Task: estimate the r²SCAN+rVV10 result for Zr3BrCl7 (P3m1).
Answer: electron effective mass m* 5.40 m_e

Q: What does HSE06 hybrid DFT give for Rb3KMg2F9 (P-3m1)?
A: The magnitude of the largest F magnetic moment within atomic spheres is 0.16 μB.

Task: estimate the r2SCAN meta-GGA result for Ba$_{2}$BiV$_{2}$O$_{11}$P (P2$_{1}$/c, no. 14).
Answer: V$_{zz}$ at the Bi nucleus -25.3 ×10²¹ V/m², EFG asymmetry (Bi) 0.07, Bi NQCC (absolute value) 258 MHz, max. NQR freq. (Bi) 43.0 MHz, V$_{zz}$ at the P nucleus -4.19 ×10²¹ V/m² and EFG asymmetry (P) 0.47

Q: What does r²SCAN+rVV10 give for In$_{5}$Se$_{5}$Br (Pmn2$_{1}$, no. 31)?
A: The V$_{zz}$ at the Br nucleus is -9.87 ×10²¹ V/m², the EFG asymmetry (Br) is 0.34, the Br NQCC (absolute value) is 73.7 MHz and the max. NQR freq. (Br) is 37.5 MHz.